Calculations on ferroelectric orthorhombic HfO2 with PW91 yield an energy relative to the P21/c phase of 27.12 meV atom⁻¹.
With DFT-PBEsol, we obtain for hexagonal WO3 [P6/mmm] (remark: doubtful: it includes the strain energy of another functional's geometry) an energy relative to the P21/c phase of 21.45 meV atom⁻¹.